[rev-vdW-DF2] MoI4 adsorbed on Si-terminated tetragonal MoSi2(112) (remark: some starts fell apart, so it may be short-lived): change in zero-point energy upon adsorption = 0.01 eV, sum of net atomic Bader charges over the adsorbate = -0.69 e, work function change upon adsorption at one adsorbate per 1.24 nm² = 0.20 eV, highest harmonic vibrational frequency of the adsorbate = 199 cm⁻¹
[rev-vdW-DF2] CH3I adsorbed on Si-terminated NiSi2(111): change in zero-point energy upon adsorption = 0.02 eV, sum of net atomic Bader charges over the adsorbate = 0.09 e, work function change upon adsorption at one adsorbate per 1.15 nm² = -0.50 eV, highest harmonic vibrational frequency of the adsorbate = 3104 cm⁻¹
[rev-vdW-DF2] HCl on Ni/Si-terminated NiSi(111): change in zero-point energy upon adsorption = 0.02 eV, sum of net atomic Bader charges over the adsorbate = -0.06 e, work function change upon adsorption at one adsorbate per 1.16 nm² = 0.16 eV, highest harmonic vibrational frequency of the adsorbate = 2444 cm⁻¹
[rev-vdW-DF2] Al(C2H5)Br2 adsorbed on the (110) facet of Al3Ti with Al as the terminating layer (remark: some starts fell apart, so it may be short-lived): change in zero-point energy upon adsorption = -0.01 eV, sum of net atomic Bader charges over the adsorbate = -1.07 e, work function change upon adsorption at one adsorbate per 1.4 nm² = 0.31 eV, highest harmonic vibrational frequency of the adsorbate = 2968 cm⁻¹